gaseous Ir(O)H, name: hydridooxoiridium by ωB97M-V//ωB97X-D3(BJ) (remark: not checked against measurements) → vertical ionization energy 9.37 eV, adiabatic ionization energy 9.34 eV, vertical electron affinity 1.84 eV, adiabatic electron affinity 2.07 eV, anion vertical detachment energy 2.21 eV
gaseous Si(O)HBr, name: bromohydridooxosilicon by ωB97M-V//ωB97X-D3(BJ) → vertical ionization energy 10.93 eV
gaseous ZnEt(NCO), name: ethyl(isocyanato)zinc by PBE0-D3(BJ)//ωB97X-D3(BJ) (remark: not checked against measurements) → vertical ionization energy 10.01 eV, adiabatic ionization energy 9.47 eV, adiabatic electron affinity 0.30 eV, anion vertical detachment energy 1.35 eV
gaseous MoO2F, name: fluorodioxomolybdenum by ωB97M-V//ωB97X-D3(BJ) (remark: not checked against measurements) → vertical ionization energy 9.93 eV, adiabatic ionization energy 9.64 eV, vertical electron affinity 2.10 eV, adiabatic electron affinity 2.33 eV, anion vertical detachment energy 2.47 eV
gaseous CoF(OH), name: fluoro(hydroxo)cobalt by CCSD(T)//ωB97X-D3(BJ) (remark: not checked against measurements; not a one-electron transition, so may not be a spectrum's first strong band) → vertical ionization energy 10.50 eV
gaseous SeHI, name: hydridoiodoselenium by r²SCAN-D4//ωB97X-D3(BJ) (remark: not checked against measurements) → vertical ionization energy 8.76 eV, adiabatic ionization energy 8.77 eV, adiabatic electron affinity 2.07 eV
gaseous TaO2Cl, name: chlorodioxotantalum by B2GP-PLYP-D3(BJ)//ωB97X-D3(BJ) (remark: not checked against measurements; spin-contaminated) → vertical ionization energy 11.08 eV
gaseous LaH(vinyl)2, name: hydridodivinyllanthanum by B2GP-PLYP-D3(BJ)//ωB97X-D3(BJ) (remark: not checked against measurements) → vertical ionization energy 8.26 eV, adiabatic ionization energy (the cation is rearranged) 4.94 eV, vertical electron affinity 0.43 eV, adiabatic electron affinity 0.55 eV, anion vertical detachment energy 0.63 eV
gaseous PH2(OMe), name: methoxyphosphine by B2GP-PLYP-D3(BJ)//ωB97X-D3(BJ) (remark: not checked against measurements) → vertical ionization energy 9.93 eV, adiabatic ionization energy 8.76 eV
gaseous ZrMe3, name: trimethylzirconium by B2GP-PLYP-D3(BJ)//ωB97X-D3(BJ) (remark: not checked against measurements) → vertical ionization energy 6.50 eV, adiabatic ionization energy 6.28 eV, vertical electron affinity 0.41 eV, adiabatic electron affinity 0.54 eV, anion vertical detachment energy 0.54 eV
gaseous YCl3(NH3), name: amminetrichloroyttrium by PBE0-D3(BJ)//ωB97X-D3(BJ) (remark: not checked against measurements) → vertical ionization energy 10.39 eV, adiabatic ionization energy 9.84 eV, vertical electron affinity 0.43 eV, adiabatic electron affinity 0.62 eV, anion vertical detachment energy 1.29 eV
gaseous AlCl3(C2H4), name: trichloro(ethylene)aluminium by PBE0-D3(BJ)//ωB97X-D3(BJ) (remark: not checked against measurements) → vertical ionization energy 10.73 eV, vertical electron affinity 0.17 eV, adiabatic electron affinity 1.95 eV, anion vertical detachment energy 3.20 eV
gaseous EtCpH, name: 1-ethylcyclopentadiene by B2GP-PLYP-D3(BJ)//ωB97X-D3(BJ) → vertical ionization energy 8.07 eV, adiabatic ionization energy 7.84 eV
gaseous MoO2Cl2(AsH3), name: (arsine)dichlorodioxomolybdenum by B2GP-PLYP-D3(BJ)//ωB97X-D3(BJ) (remark: not checked against measurements) → vertical ionization energy 10.18 eV, adiabatic ionization energy 9.16 eV, vertical electron affinity 1.19 eV, adiabatic electron affinity (the anion is in loosely held pieces) 2.32 eV, anion vertical detachment energy (the anion is in loosely held pieces) 2.78 eV
gaseous Pt(CO)2(NH3), name: amminedicarbonylplatinum by PBE0-D3(BJ)//ωB97X-D3(BJ) (remark: not checked against measurements) → vertical ionization energy 8.32 eV, adiabatic ionization energy 7.43 eV, adiabatic electron affinity (the anion is in loosely held pieces) 0.80 eV, anion vertical detachment energy (the anion is in loosely held pieces) 1.35 eV
gaseous MeN=CH2, name: N-methylmethanimine by B2GP-PLYP-D3(BJ)//ωB97X-D3(BJ) → vertical ionization energy 9.91 eV, adiabatic ionization energy 8.99 eV